Calculated properties

hexagonal La2O3, complex of a vacant lanthanum site and a hafnium-on-lanthanum substitution, charge -3, spin 1/2, about C1 symmetry, nucleus: La with 7 O at 2.32 to 2.76 Å, 6.77 Å from the atom with the most spin by PBEsol on HSE06 geometries (remark: not fully relaxed; probably depends on the cell's size) => ∫(ρ↑ − ρ↓) dV over the atom's Voronoi cell 0.008 electrons
w-AlN, complex of a magnesium-on-aluminum substitution and a boron-on-aluminum substitution, charge 0, Cs symmetry, local vibrational mode: the 2nd highest of 3 by HSE06 at r2SCAN's lattice (remark: may lie within the host's longitudinal optical band) => harmonic vibrational frequency 959 1/cm
amorphous solid Ru65Zr35, melt-quenched by PBEsol (remark: a learned potential made the glass) => representative Zr-to-nearest-Zr distance 3.10 Å, typical Zr-to-nearest-Ru distance 2.62 Å, representative Ru-to-nearest-Ru distance 2.53 Å
initially bare Rh(111), after adsorbing 16.1 Br per nm², reaction 1/2 Br2(g) → Br(surface), 0.75 nm² cell by rev-vdW-DF2//r2SCAN+rVV10 (remark: r2SCAN+rVV10 missed its lab check; a rebuilt layer, which a real surface needn't reach; r2SCAN+rVV10's magnetism here may be an artefact) => mean energy change of the reaction on going from zero to this coverage -1.07 eV, average ΔE of reaction over the coverage range from 12.1 per nm² to the present coverage -0.60 eV